bare a-InGaZnO4 surface, surface Zn atom (bonded to 3 O, and to Cl of the adsorbate; 1.7 Å below the adsorbate-free surface's top heavy atom) beside intact adsorbed SiMe3Cl, coverage 0.86 per nm² | r2SCAN ΔSCF on r2SCAN+rVV10 geometries (remark: its lab check passed, but had no case like this; one small patch, and a learned potential made the glass; at best metastable, as a reacted form is lower) | XPS chemical shift of Zn 2p3/2 from the substrate component 0.50 eV | initial-state contribution to the Zn 2p3/2 core-level shift relative to the substrate peak 0.48 eV | final-state contribution to the Zn 2p3/2 core-level shift relative to the substrate peak 0.02 eV
hydroxylated wurtzite ZnO(0001), with 5.6 bridging OH per nm², surface Zn atom (bonded to 3 O, and to O of the adsorbate; 1.3 Å below the adsorbate-free surface's top heavy atom) beside intact adsorbed MeOH, coverage 0.92 per nm² | r2SCAN ΔSCF on r2SCAN+rVV10 geometries (remark: the slab has an unscreened polarization field; the slab's own field lowers the top's lines by roughly 0.2 eV against the substrate's; a bond of the surface opens) | XPS chemical shift of Zn 2p3/2 from the substrate component 0.58 eV | initial-state contribution to the Zn 2p3/2 core-level shift relative to the substrate peak 0.38 eV